First-principles data

| Crystal | Symmetry | Case | Functional | Result |
|---|---|---|---|---|
| IrPt5Sn2 | I4mm | - | r²SCAN | density 17.96 g/cm³; energy above competing phases 169 meV/atom; cohesive energy 5.46 eV/atom; states at Fermi level 0.97 per eV per atom |
| excess hole in strained rutile-structured SnO2 (ε = −2.5%, +2%) | - | - | VASP (tuned hybrid, single points) | self-trapping energy 0.281 eV; hopping barrier 0.351 eV; optical depth 1.81 eV |
| A15 Nb3Pt | - | oxygen in an interstitial position | r²SCAN | binding energy of one added O atom 2.67 eV; volume that one added O atom takes up 9.9 Å³; change of the cell's net moment with one O atom added 0.00 μB |
| HgTh(AsO4)2 | I-4m2 | - | r²SCAN+rVV10 | density 7.05 g/cm³; energy above competing phases -4 meV/atom; cohesive energy 4.97 eV/atom |
| HfO2: monoclinic HfO2 with 1 N and 1 O added, in charge state −1, structure 3fd321 | - | - | r²SCAN | energy from the start -2.50 eV |
| CaThSi3 | Cmcm | (010)-oriented surface | r²SCAN+rVV10 | surface energy 0.71 J/m² |
| TlAc2I2 | P-3m1 | - | vdW-DF-cx | energy of formation -0.96 eV per atom |
| VRuSb | I4mm | - | r²SCAN+rVV10 | largest atomic moment 1.44 μB; magnetisation 0.00 T; size of the spin polarisation at Fermi level 0.0 %; lead of parallel spins over the best other order -26.8 meV per magnetic atom |